Simulation summary

Compound & Space group & System & Method & Remark & γ_surf [J m⁻²] \\
\hline
Pd6Cu5Ge & Cmmm & (010) surface, 6.3 Å film & DFT-r2SCAN & - & 1.6 \\
pyrite-type GeN2 & Pa-3 & (001) surface, 4.7 Å film & revTPSS & doubtful: it includes the strain energy of another functional's geometry & 1.7 \\
rhombohedral Ge4NiPd2 & R-3m & (10-11) facet, 9.9 Å film & PET-OMat-S (machine-learned potential) & - & 0.6 \\
trigonal CuZn6Zr2 & P-3m1 & (0001) facet, 11.0 Å film & r²SCAN+SOC & - & 1.3 \\
trigonal As4Hf3Ti & P3m1 & (11-20) facet, 3.7 Å film & PET-OMat-S (machine-learned potential) & - & 0.9 \\
CdZn2Se3 & P3m1 & (11-20) surface, 4.1 Å film & PET-OMAD-S (machine-learned potential) & - & 0.3 \\
hexagonal C2Nb4SSn & P-6m2 & (11-20) facet, 6.5 Å film & PET-OMat-S (machine-learned potential) & - & 1.9 \\
monoclinic Al2O7Si2 & P21/c & (010) facet, 9.3 Å film & DFT-r2SCAN & - & 1.2 \\
trigonal C3HfZr2 & P-3m1 & (10-10) facet, 8.5 Å film & MACE-MPA-0 (machine-learned potential) & - & 3.4 \\
tetragonal AgBO2 & I-42d & (110) facet, 8.2 Å film & DFT-r2SCAN & - & 0.4 \\
monoclinic BaO8Ru2 & C2/m & (110) facet, 4.7 Å film & DFT-r2SCAN & - & 0.1 \\
orthorhombic LaMgNO & Pca21 & (100) facet, 8.5 Å film & SevenNet-l3i5 (machine-learned potential) & - & 0.8 \\